Calculated properties

LaPt3B [Pm], neutral Pt vacancy (12-fold site), 30-atom cell, from the pure elements by DFT (r2SCAN) => formation energy 2.29 eV